Relaxed structures from a DFT study of these cases:
- the Ge-O pair (Ge on Si's site and O off-centre on a vacant Ni site) in NiSi (Pnma); MnP type structure, 96-site supercell
- Ge on Si's site in NiSi (Pnma); MnP type structure, 96-site supercell
- O off-centre on a vacant Ni site in NiSi (Pnma); MnP type structure, 96-site supercell

They can include metastable forms, forms that only their symmetry keeps from distorting, and reference structures, such as a clean host or a free molecule. Many lattices were held, and may come from another functional. Learned potentials proposed many of the starting structures, and made any amorphous part.

A supercell with Ge in place of Si and O in place of Ni (1 Ge, 47 Ni, 1 O and 47 Si atoms), relaxed in r2SCAN:
96
Lattice="0 0 -11.1399 0 -10.0301 -5.5699 -10.2255 0 -5.5699" pbc="T T T"
Ni -10.184 -9.15 -21.232
Si -9.307 -9.174 -19.048
Si -9.325 -5.86 -19.036
Ni -7.706 -7.519 -18.441
Ni -5.147 -7.511 -17.758
Si -6.747 -9.192 -17.168
Si -6.753 -5.84 -17.176
Si -8.575 -7.531 -16.255
Si -3.47 -7.475 -16.216
Si -8.599 -4.2 -16.244
Si -8.599 -0.815 -16.244
Ni -10.179 -9.191 -15.662
Ni -5.063 -9.173 -15.653
Ni -10.184 -5.895 -15.662
Ni -10.189 -2.508 -15.654
Ni -5.086 -5.838 -15.65
Ni -7.62 -9.183 -14.966
Ni -2.519 -9.167 -14.974
Ni -7.629 -5.86 -14.976
Ni -2.53 -5.721 -14.989
Ni -7.673 -2.508 -14.985
Si -6.021 -7.514 -14.383
Si -0.946 -7.488 -14.391
Si -6.06 -4.187 -14.366
Si -6.06 -0.828 -14.366
Ge -4.053 -2.508 -13.55
Si -9.325 -9.185 -13.466
Si -4.207 -9.195 -13.464
Si -9.307 -5.871 -13.478
Si -9.312 -2.508 -13.454
Si -4.199 -5.839 -13.45
Ni -7.706 -7.526 -12.871
Ni -2.607 -7.533 -12.863
Ni -7.724 -4.181 -12.862
Ni -7.724 -0.834 -12.862
Ni -2.567 -4.247 -12.831
Ni -2.567 -0.768 -12.831
Ni -5.147 -7.534 -12.188
Ni -0.045 -7.543 -12.192
Ni -5.157 -4.19 -12.17
Ni -0.048 -4.194 -12.182
Ni -5.157 -0.825 -12.17
Si -6.753 -9.205 -11.606
Si -1.669 -9.218 -11.584
Si -6.747 -5.854 -11.598
Si -1.646 -5.898 -11.576
Si -6.736 -2.508 -11.612
Si -1.639 -2.508 -11.635
Si -8.575 -7.514 -10.685
Si -8.554 -4.19 -10.668
Si -3.466 -4.193 -10.664
Si -8.554 -0.825 -10.668
Si -3.466 -0.822 -10.664
Si -3.47 -7.57 -10.646
Ni -5.086 -9.207 -10.08
Ni -10.179 -5.854 -10.092
Ni -5.063 -5.873 -10.083
Ni -10.082 -2.508 -10.071
Ni -5.065 -2.508 -10.085
Ni -2.53 -9.325 -9.419
Ni -7.629 -9.186 -9.406
Ni -7.62 -5.863 -9.396
Ni -2.519 -5.878 -9.404
Ni -7.6 -2.508 -9.406
Ni -2.503 -2.508 -9.425
Si -0.905 -4.209 -8.852
Si -0.905 -0.806 -8.852
Si -0.946 -7.557 -8.821
Si -6.021 -7.531 -8.813
Si -6.021 -4.186 -8.823
Si -6.021 -0.829 -8.823
Si -4.199 -9.207 -7.88
Si -4.207 -5.851 -7.894
Si -9.313 -2.508 -7.886
Si -4.176 -2.508 -7.9
Ni -2.586 -4.221 -7.354
Ni -2.586 -0.794 -7.354
Ni -2.607 -7.513 -7.293
Ni -7.718 -4.19 -7.312
Ni -7.718 -0.825 -7.312
Ni -0.045 -7.503 -6.622
Ni -5.141 -4.16 -6.625
Ni -0.032 -4.226 -6.619
Ni -5.141 -0.855 -6.625
Ni -0.032 -0.789 -6.619
Si -1.453 -2.508 -6.284
Si -6.811 -2.508 -6.066
Si -1.646 -9.148 -6.006
Si -1.669 -5.827 -6.014
Si -3.513 -4.057 -5.081
Si -3.513 -0.959 -5.081
O -2.604 -2.508 -4.98
Ni -5.241 -2.508 -4.506
Si -0.887 -4.16 -3.232
Si -0.887 -0.855 -3.232
Ni -0.048 -0.821 -1.042

A supercell with Ge in place of Si and O in place of Ni (1 Ge, 47 Ni, 1 O and 47 Si atoms), relaxed in r2SCAN:
96
Lattice="0 0 -11.1399 0 -10.0301 -5.5699 -10.2255 0 -5.5699" pbc="T T T"
Ni -10.205 -9.218 -21.239
Si -9.321 -9.186 -19.035
Si -9.318 -5.851 -19.042
Ni -7.72 -7.51 -18.454
Ni -5.157 -7.521 -17.755
Si -6.797 -9.167 -17.167
Si -6.759 -5.86 -17.165
Si -3.438 -7.545 -16.265
Si -8.598 -7.52 -16.248
Si -8.583 -4.17 -16.247
Si -8.533 -0.834 -16.227
Ni -10.196 -9.21 -15.66
Ni -5.08 -9.137 -15.654
Ni -5.061 -5.867 -15.658
Ni -10.189 -5.84 -15.663
Ni -10.196 -2.487 -15.661
Ni -7.618 -9.184 -14.979
Ni -2.504 -5.855 -14.987
Ni -7.631 -5.847 -14.98
Ni -7.623 -2.516 -14.973
Ni -2.526 -9.156 -14.929
Si -6.026 -7.496 -14.365
Si -0.91 -7.527 -14.391
Si -6.016 -4.188 -14.388
Si -6.051 -0.822 -14.401
Si -9.293 -9.187 -13.484
Si -9.314 -5.854 -13.469
Si -4.164 -5.816 -13.456
Si -9.316 -2.511 -13.459
Si -4.207 -9.162 -13.431
Ge -4.173 -2.434 -13.442
Ni -7.71 -7.515 -12.875
Ni -2.591 -7.501 -12.869
Ni -7.717 -4.186 -12.884
Ni -2.552 -4.08 -12.854
Ni -7.746 -0.83 -12.868
Ni -5.145 -7.48 -12.18
Ni -0.051 -7.509 -12.196
Ni -5.175 -4.209 -12.171
Ni -0.019 -4.177 -12.205
Ni -5.286 -0.784 -12.179
O -2.517 -0.845 -11.729
Si -6.738 -9.172 -11.607
Si -1.648 -9.189 -11.612
Si -6.765 -5.847 -11.593
Si -1.64 -5.814 -11.625
Si -6.785 -2.516 -11.608
Si -1.589 -2.385 -11.643
Si -8.59 -7.532 -10.681
Si -3.454 -7.499 -10.684
Si -8.592 -4.18 -10.68
Si -3.446 -4.16 -10.696
Si -8.598 -0.832 -10.662
Si -3.666 -0.832 -10.424
Ni -5.06 -9.182 -10.097
Ni -10.191 -5.865 -10.097
Ni -5.063 -5.843 -10.084
Ni -5.084 -2.552 -10.088
Ni -10.186 -2.49 -10.098
Ni -7.63 -9.178 -9.404
Ni -2.517 -9.189 -9.424
Ni -7.632 -5.859 -9.412
Ni -2.504 -5.842 -9.414
Ni -7.614 -2.511 -9.415
Ni -2.528 -2.549 -9.359
Si -6.014 -7.518 -8.812
Si -0.919 -7.537 -8.832
Si -6.028 -4.204 -8.803
Si -0.906 -4.176 -8.819
Si -6.029 -0.831 -8.828
Si -0.936 -0.836 -8.816
Si -4.227 -9.21 -7.91
Si -4.165 -5.886 -7.886
Si -9.286 -2.516 -7.921
Si -4.209 -2.536 -7.859
Ni -2.581 -7.655 -7.291
Ni -7.709 -4.193 -7.308
Ni -2.592 -4.203 -7.305
Ni -7.667 -0.833 -7.297
Ni -2.609 -0.835 -7.293
Ni -10.109 -0.843 -6.663
Ni -0.029 -7.522 -6.635
Ni -5.149 -4.224 -6.617
Ni -0.046 -4.197 -6.628
Ni -5.15 -0.832 -6.628
Ni -0.045 -0.831 -6.628
Si -1.597 -9.333 -6.093
Si -1.648 -5.895 -6.063
Si -1.635 -2.515 -6.061
Si -6.741 -2.528 -6.045
Si -3.458 -4.202 -5.124
Si -3.47 -0.838 -5.091
Ni -5.072 -2.516 -4.548
Ni -2.483 -2.521 -3.895
Si -0.906 -4.168 -3.271
Si -0.98 -0.836 -3.176

A supercell with Ge in place of Si and O in place of Ni (1 Ge, 47 Ni, 1 O and 47 Si atoms), relaxed in r2SCAN:
96
Lattice="0 0 -11.1399 0 -10.0301 -5.5699 -10.2255 0 -5.5699" pbc="T T T"
Ni -10.174 -9.186 -21.235
Si -9.3 -9.195 -19.033
Si -9.309 -5.84 -19.029
Ni -7.706 -7.51 -18.447
Ni -5.166 -7.516 -17.768
Si -6.765 -9.201 -17.181
Si -6.762 -5.846 -17.176
Si -8.58 -7.526 -16.253
Si -3.505 -7.552 -16.238
Si -8.575 -4.184 -16.248
Si -8.575 -0.831 -16.248
Ni -10.185 -9.184 -15.659
Ni -10.174 -5.86 -15.665
Ni -5.077 -5.87 -15.657
Ni -10.154 -2.508 -15.656
Ni -5.09 -9.314 -15.642
Ni -7.645 -9.195 -14.986
Ni -2.51 -9.186 -14.968
Ni -7.624 -5.868 -14.982
Ni -2.519 -5.888 -14.968
Ni -7.622 -2.508 -14.983
Si -6.026 -7.564 -14.414
Si -0.907 -7.529 -14.378
Si -6.039 -4.196 -14.405
Si -6.039 -0.819 -14.405
Si -9.309 -9.205 -13.459
Si -4.229 -9.213 -13.481
Si -9.3 -5.85 -13.463
Si -4.214 -5.883 -13.477
Si -9.299 -2.508 -13.453
Ge -4.18 -2.508 -13.405
Ni -7.706 -7.535 -12.877
Ni -2.604 -7.536 -12.87
Ni -7.704 -4.158 -12.874
Ni -2.585 -4.231 -12.869
Ni -7.704 -0.857 -12.874
Ni -2.585 -0.784 -12.869
Ni -5.166 -7.529 -12.198
Ni -0.037 -7.519 -12.193
Ni -5.175 -4.239 -12.191
Ni -0.041 -4.183 -12.186
Ni -5.175 -0.776 -12.191
Si -6.762 -9.199 -11.606
Si -1.641 -9.172 -11.585
Si -1.649 -5.868 -11.587
Si -6.765 -5.844 -11.611
Si -1.642 -2.508 -11.608
Si -6.677 -2.508 -11.522
Si -8.58 -7.519 -10.683
Si -3.505 -7.493 -10.668
Si -8.607 -4.186 -10.7
Si -3.448 -4.166 -10.69
Si -8.607 -0.829 -10.7
Si -3.448 -0.85 -10.69
Ni -5.077 -9.175 -10.087
Ni -10.185 -5.861 -10.089
Ni -5.09 -5.731 -10.073
Ni -10.222 -2.508 -10.086
Ni -7.624 -9.177 -9.412
Ni -2.519 -9.158 -9.398
Ni -7.645 -5.85 -9.416
Ni -2.51 -5.859 -9.398
Ni -7.783 -2.508 -9.448
Ni -2.412 -2.508 -9.426
Si -6.071 -4.045 -8.88
O -5.146 -2.508 -8.949
Si -6.071 -0.97 -8.88
Si -6.026 -7.481 -8.844
Si -0.907 -7.516 -8.808
Si -0.886 -4.191 -8.826
Si -0.886 -0.824 -8.826
Si -4.214 -9.163 -7.907
Si -4.229 -5.833 -7.911
Si -9.359 -2.508 -7.874
Si -4.006 -2.508 -7.64
Ni -2.604 -7.509 -7.3
Ni -7.691 -4.157 -7.315
Ni -2.59 -4.231 -7.311
Ni -7.691 -0.858 -7.315
Ni -2.59 -0.784 -7.311
Ni -0.037 -7.526 -6.623
Ni -5.143 -4.223 -6.58
Ni -0.053 -4.185 -6.632
Ni -5.143 -0.793 -6.58
Ni -0.053 -0.83 -6.632
Si -1.634 -2.508 -6.056
Si -1.649 -9.177 -6.017
Si -1.641 -5.874 -6.015
Si -6.735 -2.508 -6.037
Si -3.463 -4.206 -5.085
Si -3.463 -0.809 -5.085
Ni -5.072 -2.508 -4.526
Ni -2.494 -2.508 -3.873
Si -0.924 -4.201 -3.254
Si -0.924 -0.814 -3.254
Ni -0.041 -0.832 -1.046

A supercell with Ge in place of Si and O in place of Ni (1 Ge, 47 Ni, 1 O and 47 Si atoms), relaxed in r2SCAN:
96
Lattice="0 0 -11.1399 0 -10.0301 -5.5699 -10.2255 0 -5.5699" pbc="T T T"
Ni -10.176 -9.194 -21.226
Si -9.326 -9.198 -19.031
Si -9.312 -5.853 -19.027
Ni -7.716 -7.527 -18.445
Ni -5.135 -7.501 -17.748
Si -6.761 -9.175 -17.165
Si -6.802 -5.85 -17.192
Si -8.578 -0.826 -16.254
Si -8.6 -7.542 -16.242
Si -3.515 -7.388 -16.185
Si -8.6 -4.16 -16.245
Ni -10.188 -9.233 -15.667
Ni -10.186 -5.852 -15.652
Ni -10.19 -2.467 -15.67
Ni -5.09 -9.185 -15.638
Ni -5.226 -5.848 -15.617
Ni -7.63 -9.2 -14.971
Ni -2.529 -9.059 -14.976
Ni -7.672 -5.852 -14.983
Ni -7.63 -2.498 -14.977
Si -6.049 -7.526 -14.358
Si -0.889 -7.494 -14.367
Si -6.065 -4.179 -14.369
Si -6.04 -0.828 -14.387
Si -9.312 -9.217 -13.479
Si -9.309 -5.852 -13.452
Si -4.127 -5.856 -13.537
Si -9.312 -2.484 -13.483
Si -4.199 -9.176 -13.444
Ge -4.174 -2.513 -13.422
Ni -7.725 -7.529 -12.865
Ni -7.727 -4.172 -12.862
Ni -7.712 -0.831 -12.864
Ni -2.596 -7.536 -12.849
Ni -2.572 -4.206 -12.845
Ni -2.582 -0.777 -12.843
Ni -5.145 -7.505 -12.184
Ni -0.052 -7.536 -12.179
Ni -5.165 -4.238 -12.167
Ni -0.049 -4.166 -12.185
Ni -5.169 -0.78 -12.16
Si -6.745 -9.194 -11.599
Si -1.656 -9.221 -11.591
Si -6.75 -5.859 -11.608
Si -1.635 -5.863 -11.618
Si -6.747 -2.507 -11.594
Si -1.656 -2.481 -11.599
Si -8.554 -7.535 -10.673
Si -3.467 -7.533 -10.663
Si -8.555 -4.169 -10.669
Si -3.469 -4.18 -10.665
Si -8.579 -0.845 -10.679
Si -3.47 -0.782 -10.64
Ni -5.064 -9.213 -10.085
Ni -10.076 -5.855 -10.076
Ni -5.068 -5.86 -10.078
Ni -10.177 -2.508 -10.094
Ni -5.065 -2.494 -10.083
Ni -7.626 -9.198 -9.393
Ni -2.52 -9.22 -9.41
Ni -7.598 -5.855 -9.406
Ni -2.502 -5.856 -9.419
Ni -7.622 -2.501 -9.393
Ni -2.523 -2.487 -9.416
Si -0.905 -4.15 -8.855
Si -0.905 -7.553 -8.848
Si -6.02 -7.531 -8.813
Si -6.02 -4.178 -8.82
Si -6.023 -0.832 -8.812
Si -0.948 -0.804 -8.827
Si -4.209 -9.186 -7.894
Si -4.176 -5.856 -7.895
Si -9.326 -2.503 -7.896
Si -4.204 -2.511 -7.892
Ni -2.585 -7.568 -7.35
Ni -2.587 -4.142 -7.361
Ni -7.716 -4.177 -7.311
Ni -7.709 -0.838 -7.301
Ni -2.607 -0.839 -7.3
Ni -0.033 -7.57 -6.618
Ni -5.136 -4.204 -6.619
Ni -0.031 -4.134 -6.624
Ni -0.047 -0.851 -6.624
Ni -5.149 -0.844 -6.621
Si -1.45 -5.851 -6.289
Si -1.664 -9.153 -5.994
Si -6.758 -2.519 -6.044
Si -1.662 -2.531 -6.032
Si -3.516 -4.312 -5.06
Si -3.465 -0.885 -5.087
O -2.594 -5.851 -4.984
Ni -5.103 -2.507 -4.532
Ni -2.501 -2.646 -3.885
Si -0.945 -0.867 -3.257
Si -0.884 -4.212 -3.237
Ni -0.045 -0.821 -1.053
